DFT results

monoclinic NbPt2Se4Te2 in Cm, #8 by EV93 -> DOS within ~0.2 eV of EF 0.468 states/eV per atom
rhombohedral Pd-Cd compound Pd6Cd in R-3, #148 by mBEEF -> DOS within ~0.2 eV of EF 0.940 states/eV per atom
hexagonal PtNi6Ge (platinum nickel germanide) in P-6m2, #187, spins alternating (0001) planes by rMS-RPBEl -> DOS within ~0.2 eV of EF 1.214 states/eV per atom, spin polarisation near the Fermi level -56.25 %, highest spin magnetic moment among all atomic sites 0.480 Bohr magnetons
tetragonal Sc-Pt-Ga compound ScPt2Ga in P4/mmm, #123 by DFT-HSE06 -> DOS within ~0.2 eV of EF 0.239 states/eV per atom
Hf2Nb2C3 in C2/m by DFT-r2SCAN -> DOS within ~0.2 eV of EF 0.296 states/eV per atom
cubic Hf-Ag-Zn compound HfAg4Zn in F-43m, #216, on the lattice of HfLi4Zn by DFT-PBEsol -> DOS within ~0.2 eV of EF 0.261 states/eV per atom
trigonal SnWMoS6 (tin tungsten molybdenum sulfide) in P3m1, #156 by TPSS -> DOS within ~0.2 eV of EF 0.274 states/eV per atom
zincblende hafnium nitride by DFT-PBEsol -> DOS within ~0.2 eV of EF 0.317 states/eV per atom, Voigt–Reuss–Hill shear modulus 85.72 GPa, Hill-averaged Young's modulus 226.1 GPa, energy relative to the P63/mmc phase 328.1 meV per atom, Poisson's ratio (Hill) 0.319, polycrystalline longitudinal sound velocity 5.393 km s⁻¹; vs observed: HfN (Fm-3m): shear modulus 141 GPa (isotropic average), Young's modulus 420 GPa (ceramic, 298 K, stoichiometric, porosity unknown); HfN (cubic, Fm-3m): Poisson's ratio 0.25
tetragonal Pd-Ni-Ag compound Pd6NiAg in P4/mmm, #123, -0.5% uniaxial strain along [001] by vdW-DF2 -> DOS within ~0.2 eV of EF 1.442 states/eV per atom, spin polarisation near the Fermi level -38.67 %, highest spin magnetic moment among all atomic sites 0.733 Bohr magnetons
tetragonal SrAg4Ge3 (strontium silver germanide) in P4/mmm, #123 by SCAN+rVV10 -> DOS within ~0.2 eV of EF 0.354 states/eV per atom
cubic Ni-Au-Sn compound Ni2AuSn in F-43m, #216 by WC -> DOS within ~0.2 eV of EF 0.608 states/eV per atom, mean Fermi speed 5.922 10⁵ m/s
orthorhombic CGe3Si2Sn2 in Cmm2, #35 by MS-PBEl -> DOS within ~0.2 eV of EF 0.128 states/eV per atom